Computed values

Compound & Symmetry & System & Theory & Remark & Result \\
\hline
Sc$_2$SbSe & Pnma & Mo substitutional on Sb (MoSb), sublattice concentration 1/8 & hybrid DFT (HSE06) & - & density of states within about 0.4 eV of the Fermi level 0.350 states/eV per atom \\
GaZnAsS & R3m & (11-20) surface plane, 17.6 Å thick film & DFT (r2SCAN) & - & electron affinity 3.65 eV \\
Zr5Te6 & P-3m1 & La substituting for Zr (site 1 of 4), 1 in 15 & HISS & - & density of states within about 0.4 eV of the Fermi level 0.453 states/eV per atom \\
MnAg$_3$P$_2$O$_8$ & P-1 & neutral missing O atom (VO) (site 1 of 4), 42 atoms per supercell & PBEsol+DMFT & - & largest lasting moment of a d shell in the paramagnet 4.800 μB; largest instantaneous moment of a d shell 4.821 μB \\
C40 titanium disilicide & P6$_2$22 & (11-20) surface plane, 8.6 Å thick film & vdW-DF2 & - & density of states within about 0.2 eV of the Fermi level 0.562 states/eV per atom \\
Ni$_4$Pt$_2$Co & C2/m & (110) surface plane, 10.0 Å thick film & MACE-MPA-0 (machine-learned potential) & - & surface energy 2.42 J/m2 \\
PtNbS$_2$Se$_2$ & Pm & two-dimensional crystal, 5-layer stack & HSE06+D3(BJ) & - & density of states within about 0.2 eV of the Fermi level 0.389 states/eV per atom \\
ordered Na$_{0.5}$Li$_{0.5}$O & P6$_3$/mmc & - & SCAN+rVV10 & - & hole mass (harmonic mean over directions) 1.552 m_e \\
Hf2TaSnS8 & P3m1 & neutral Sn-on-Hf antisite (site 1 of 2), 48-atom cell & rVV10 & doubtful: the average over energy may be far from the value at the Fermi level itself, and can even change the other way & density of states within about 0.4 eV of the Fermi level 0.192 states/eV per atom \\
ordered Mg$_{0.2}$Cd$_{0.2}$Zn$_{0.6}$Te & Imm2 & (100) surface plane, 6.6 Å thick film & DFT (LDA) & - & ionization energy 5.36 eV \\
HgMnCa$_4$O$_6$ & C2/m & - & hybrid DFT (HSE06) & - & largest spin moment on one atom 4.412 μB \\
orthorhombic perovskite lanthanum gallium oxide & - & Ge substitutional on O (GeO) (site 1 of 2), sublattice concentration 1/24 & DFT-PBEsol & - & substitution energy 8.81 eV \\
γ-zirconium monohydride & - & (101) surface plane, 10.8 Å thick film & WC & doubtful: it includes the strain energy of another functional's geometry & surface energy 1.69 J/m2 \\
Ti$_2$CSb & R-3m & - & vdW-DF-cx & - & density of states within about 0.2 eV of the Fermi level 0.875 states/eV per atom; mean Fermi velocity 3.671 10⁵ m/s \\
TiIr2RhAl4 & R-3m & - & hybrid DFT (HSE06) & not the ground state; doubtful: the run may have ended in a false, metastable or unconverged electronic or spin state & density of states within about 0.4 eV of the Fermi level 0.278 states/eV per atom; spin polarisation near the Fermi level 54.23 %; largest spin moment on one atom 1.202 μB \\
strontium zirconium oxide & C2/c & (001) surface plane, 11.1 Å thick film & hybrid DFT (HSE06) & - & ionization energy 6.17 eV \\